[r2SCAN shifted to the HSE06 gap] CaSnO2S [P4mm]: refractive index in the long-wavelength limit = 2.08, ε_∞ = 4.32, refractive index n (λ = 589 nm) = 2.18, Δn (long-wavelength limit) = 0.189, birefringence Δn at 589 nm = 0.241, energy at which direct absorption first reaches 1 per micrometre = 2.37 eV
[r2SCAN+U shifted to the HSE06 gap] NiSnTeO6 [P-31c]: refractive index in the long-wavelength limit = 2.03, ε_∞ = 4.14, refractive index n (λ = 589 nm) = 2.10, Δn (long-wavelength limit) = 0.063, birefringence Δn at 589 nm = 0.059, energy at which direct absorption first reaches 1 per micrometre = 2.97 eV